Simulation summary

## amorphous Si3N4 with 4.3 NH2 and 4.3 NH per nm², reaction C4H11O3Si* + H* → C4H10 + H2O3Si* at a full inhibitor layer of butyltrihydroxysilane (bound by Si(nBu)(OH)3 + NH2* → SiC4H11O3* + NH3; 3.4 per nm²), 1.16 nm² cell
r²SCAN+rVV10 results
remark: one patch of a glass that a learned potential made; the slab has a lower form
Bader charge of the reacting N atom at the transition state: -1.85 e
Bader charge of the reacting H atom at the transition state: 0.40 e
Bader charge of the reacting Si atom at the transition state: 3.24 e
Bader charge of the reacting C atom at the transition state: -0.52 e